DFT results

formula; space group; case; functional; remark; CBM effective mass [mₑ]
Cu₂ScLuO₂Se₂; P4mm; -3% strain applied along the [110] axis; GGA-PBEsol; doubtful; 1.15